First-principles data

crystal & symmetry & system & functional & mean electron mass [electron masses] \\
\hline
Li4NH & I41/a & -1% biaxial strain in the (100) plane & revPBE+D3(BJ) & 0.66 \\